C1 Mo2 (Pbcn), ζ-Fe2N type, a < c < b, (010)[100] shear, other stresses relaxed by PBEsol (remark: not checked against measurements; in r2SCAN an instability sets in before the peak) => engineering shear strain γm corresponding to the stress maximum 24.5 %
amorphous In-Ga-Zn oxide (In:Ga:Zn = 1:2:1), O atom (bonded to 2 In and 1 Ga; 3.62 Å from the defect) at interstitial H (charge -1; as a hydroxyl; nearest metals Ga at 2.4 Å, Ga at 2.5 Å, In at 3.1 Å, Ga at 3.3 Å and Ga at 3.3 Å) by r2SCAN (remark: such values missed their lab check; a learned potential made the glass; metals trap two of the electrons, and in HSE06 such forms are almost never as stable as charge +1; includes a lasting rearrangement of the glass) => ¹⁷O quadrupolar coupling constant C_Q 4.53 MHz, EFG asymmetry parameter η 0.68
Ni substitutionals on Si sites at the (113) TB in C54 TiSi2, areal solute density 2.79 atoms/nm², lattice parameters ordered a < b < c by r2SCAN + Landauer transport (remark: this method missed its lab check on pure metals' clean boundaries; the solute changed the boundary's structure; may not be converged) => RA_doped − RA_clean -0.060 fΩ m², AR 1.61 fΩ m², R̄ 49.2 %, conductance per area from the Landauer formula 0.3049 ×10¹⁵ S/m²
MoSi2 (I4/mmm), interstitial S, under 1 bar of S2, if no compound forms by PBEsol on rescaled r2SCAN geometries (remark: not checked against measurements) => log10 of the sulfur solubility (atoms per host atom) at 100 °C -76.8, log10 of the sulfur solubility (atoms per host atom) at 400 °C -44.7, log10 of the sulfur solubility (atoms per host atom) at 800 °C -29.8
Al2 Cu1 (I4/mcm), O–vacancy complex (O_i–Vac_Al) by r2SCAN => defect relaxation volume (192-site supercell) 1.8 Å^3, nearest defect atom–Al distance 1.81 Å, d(O–vac) 1.94 Å
clean α-Al2O3(0001) slab, F atom (bonded to S; F-S 1.60 Å) of intact adsorbed SF4, surface coverage 0.73 nm⁻² by PBEsol ΔSCF on r2SCAN+rVV10 geometries (remark: not checked against measurements; partly dissociated, with a bond stretched by over 18%; at best metastable, as a reacted form is lower; less sure, as electrons probably drifted into a level that the hole pulls down) => F 1s core-level binding energy shift ΔEB referenced to F in the 1.56 Å F–S bond of the free SF4 molecule -2.45 eV
cubic diamond (C), O–O complex (O_C–O_C), charge -1, Cs but nearly C2h symmetry by PBEsol at r2SCAN's lattice => average O–C bond length (2 bonds) for the defect O atom closer to its nearest C 1.384 Å, mean O–C distance over 2 neighbors of the defect O with the longer nearest-C distance 1.384 Å
HfZrO4 (Pc), Sc on Hf's site next to interstitial H, polar orthorhombic phase, Hf and Zr in alternate (001) planes, charge 0, atom: O with 2 Zr at 2.11 to 2.25 Å, 1 Sc at 2.12 Å and 1 Hf at 2.18 Å, 2.1 Å from the defect by r2SCAN => QTAIM atomic charge of O in the ground state -1.34 e, Bader charge difference Δq of O (defective minus pristine crystal) 0.00 e
cubic Y2O3 (Ia-3), Si–H complex (Si_Y–H_i), charge +2, on the Y site with 6 O at 2.25 to 2.33 Å, atom: Y with 6 O at 2.22 to 2.45 Å and 1 H at 2.33 Å, 2.3 Å from the defect by r2SCAN => QTAIM atomic charge of Y in the ground state 2.20 e, Bader charge difference Δq of Y (defective minus pristine crystal) 0.00 e
pre-reactive complex for gas-phase ligand exchange between RuH2Cl2 and SiH4 to form RuH3Cl and SiH3Cl, 2S+1 = 3 by PBE0-D3(BJ)//ωB97X-D3(BJ) (remark: not checked against measurements) => enthalpy relative to the separated reactants at 298 K -28.7 kJ/mol
Si at the Ir(111)/α-Al2O3(0001) coincidence interface with Al-terminated α-Al2O3, area per solute 0.77 nm², supercell with 3:1 surface cells, rotation angle 30°, in-plane strains in Al2O3 of -1.1% and -1.1% by PBEsol (remark: not checked against measurements; an idealized interface, with no sites tried inside the Al2O3; the cell's two interfaces act on each other across the thin layer) => minimum segregation energy over all sites, relative to a substitutional site in bulk Ir (negative if bound) -1.48 eV
F-covered Si(111) at 1.3 F atoms/nm², starting from the clean (2×2) reconstruction with adatoms and rest atoms, reaction HF(g) → F(surface) + 1/2 H2(g), 1.53 nm² slab cell by r2SCAN+rVV10 (remark: this method missed its lab check on metals) => average ΔE of reaction over the coverage range from zero to the present coverage -1.99 eV
interstitial Si in amorphous TaC, starting positions at the largest voids, after relaxation, mean over sites by RPBE on r2SCAN geometries (remark: not checked against measurements; a learned potential made the glass; the glass settled further at some sites; an estimate, as the glass settled further at some sites) => formation energy in the Si-rich limit (bulk Si reference) 0.32 eV
MoOF4 adsorbed on Mo(110) precovered with 10.7 CO per nm², 1.12 nm² cell by r2SCAN+rVV10//rev-vdW-DF2 (remark: the same calculation in rev-vdW-DF2 missed its lab check on clean surfaces; a ligand has nearly left the adsorbed molecule) => adsorption energy E_ads (negative = bound) -1.41 eV
Hf1 O4 Si1 (I4_1/amd), Al–Ti complex (Al_Si–Ti_Hf), charge +2, spin 3/2, about C1 symmetry, nucleus: O with 1 Al at 1.79 Å and 1 Ti at 1.97 Å, 2.81 Å from the atom with the most spin by r2SCAN on HSE06 geometries => nuclear quadrupole coupling constant of ¹⁷O -8.55 MHz, spin-up minus spin-down electron count in the atom's Voronoi cell 0.673 electrons
4H-SiC (P63mc), F on C's site next to vanadium (V, which isn't a vacancy) on Si's site, 4H polytype, charge 0, spin 1, on the hexagonal site of Si and the quasi-cubic site of C, about Cs symmetry, nucleus: V with 1 F at 1.95 Å and 3 C at 1.99 to 2.01 Å, part of the defect and with the most spin by PBEsol on HSE06 geometries (remark: transition-metal guests' couplings missed their lab check; the orbital term is left out, and may be large) => Fermi contact contribution to the ⁵¹V hyperfine coupling -44.4 MHz, b(⁵¹V) (A∥ = a + 2b) -35.5 MHz
GaAl7N8 (Cm), Se on N's site, an ordered alloy, on the 4b site with 3 Al + 1 Ga neighbours at a mean 1.90 Å, with the pure elements as reservoirs by HSE06 (remark: a lower state may be missing; not checked against measurements) => E_form (EF at midgap) 3.45 eV, most stable charge state with the Fermi level at midgap 1 e, ΔEf(q = +1) with the Fermi energy at the VBM 0.84 eV, ΔEf(q = 0) with the Fermi energy at the VBM 5.75 eV, ΔEf(q = -1) with the Fermi energy at the VBM 10.94 eV
Si dangling bond bonded to two Si atoms and one O atom near the SiO2/strained Si0.75Ge0.25(001) interface, Si0.75Ge0.25 at the in-plane lattice constant of Si, 0.7 Å into the Si0.75Ge0.25 from interface 2, total charge 0, reaction: Si-F → bare Si + F in a nearby bond by r2SCAN (remark: one path at one site in one model; a lower spin state wasn't relaxed; not checked against measurements) => activation barrier in the forward direction 2.75 eV, reverse activation energy 0.66 eV
freestanding ZrO2 membrane with (201) faces and 8 cation layers, derived from the antipolar orthorhombic Pbca polymorph, indexed with a = 10.1 Å, b = 5.3 Å, c = 5.1 Å, coverage of 6 H2O per 75 Å² on each surface by r2SCAN+rVV10 (remark: not checked against measurements) => average bond distance in metal layer 1 counting inward from the surface (mean of top and bottom) 2.127 Å, average bond distance in metal layer 2 counting inward from the surface (mean of top and bottom) 2.148 Å, average bond distance in metal layer 3 counting inward from the surface (mean of top and bottom) 2.151 Å, average bond distance in metal layer 4 counting inward from the surface (mean of top and bottom) 2.150 Å
dissociation of adsorbed CHCHCH into adsorbed C2H2 and CH on Ni/Si-terminated NiSi(010) (lattice parameters b < a < c) by r2SCAN+rVV10//rev-vdW-DF2 (remark: the same calculation in rev-vdW-DF2 missed its lab check; the barrier may be too low, as DFT didn't follow the whole path) => activation energy from the adsorbed reactant 0.98 eV
aqueous-phase Si–Si bond scission by water (aided by NH3) in the Si(SiH3)2F-SiH3 cluster model of Si, associative pathway, 3 additional explicit waters, etchant concentration 1 mol/L by ωB97M-V/C-PCM//B3LYP-D4 (remark: this method missed its lab check) => overall free-energy barrier ΔG‡ (25 °C, largest climb from the reactants or any earlier minimum) 52.0 kJ/mol, log10 of the per-bond transition state theory rate in s⁻¹ at 25 °C in 1 M etchant 3.7
a-In-Zn-O (cation ratio In:Zn = 1:5), O atom (bonded to 3 In and 1 Zn; 3.26 Å from the defect) at an O vacancy holding one H (charge +1; as H on metal; the missing O was bonded to 1 In and 3 Zn; nearest metals In at 2.0 Å, Zn at 2.1 Å, Zn at 2.3 Å, Zn at 3.1 Å and Zn at 3.2 Å) by r2SCAN (remark: not checked against measurements; a learned potential made the glass; without the cell's charged background, about 0.2 eV higher per unit of positive charge; with the core hole its sign may differ) => ΔEB(O 1s, initial state) with respect to the pristine-film O average 0.10 eV, initial-state O 1s core-level shift (CLS) from the same atom's binding energy in the pristine structure -0.02 eV
bare Pd(111), ordered monolayer of the amine C8H19N (R-NH2 → RNH2*, R = octyl), 5.09 molecules per nm², 1 per cell by optB88-vdW on rev-vdW-DF2 geometries (remark: not checked against measurements; r2SCAN+rVV10's magnetism here may be an artefact; noisy by about 0.05 eV) => Φ_bare 5.59 eV
H interstitial in amorphous Sn-Zn-O (Sn:Zn = 1:2), realization no. 6 of the 154-atom cell by r2SCAN + transition-state theory (remark: a learned potential made the glass; the activation energy is too high, to judge by measurements on In-Ga-Zn oxides) => base-10 logarithm of the defect diffusivity in cm²/s at 100 °C in the +1 charge state -15.8, base-10 logarithm of the defect diffusivity in cm²/s at 200 °C in the +1 charge state -12.7, base-10 logarithm of the defect diffusivity in cm²/s at 300 °C in the +1 charge state -10.7, base-10 logarithm of the defect diffusivity in cm²/s at 400 °C in the +1 charge state -9.3